In$_2$Al$_3$PAs$_4$ (space group #119), at 4 GPa; DFT (r2SCAN); lattice constant a 4.034 Å; lattice constant c 28.53 Å; density 4.587 g/cm³; mean distance to the nearest neighbour 2.439 Å; shortest distance from In to its first shell of neighbours 2.570 Å; longest distance from In to its first shell of neighbours 2.572 Å
Mg$_2$GaPN$_4$ (space group #31); DFT (r2SCAN) (remark: without LO-TO splitting); highest zone-center phonon 935 cm-1
SrTiPt$_2$Ga (space group #119), -1.5% biaxial strain in the (001) plane; DFT (r2SCAN); volume 19.8 Å³/atom
SiGe7 (space group P-4m2), at 4 GPa; DFT (LDA) (remark: without LO-TO splitting); highest zone-center phonon 415 cm-1
MgScTi (space group P3m1); DFT (LDA); density of states within about 0.2 eV of the Fermi level 1.123 states/eV per atom; mean Fermi velocity 1.581 10⁵ m/s
Ir$_2$In$_2$B (space group #71), at 1.5 GPa; hybrid DFT (HSE06); density of states within about 0.2 eV of the Fermi level 0.264 states/eV per atom
W$_2$Mo$_2$Te$_3$S$_3$Se$_2$ (space group #6); r²SCAN+rVV10; volume 21.7 Å³/atom
Cs$_2$Pd$_2$PtSe$_4$ (space group #69); DFT (r2SCAN); volume 29.7 Å³/atom